Simulation summary

trigonal CNb2Se2 (space group P-3m1), N dopant on a C site, 25% N doping / LDA (VWN) / density of states within about 0.4 eV of the Fermi level: 0.255 states/eV per atom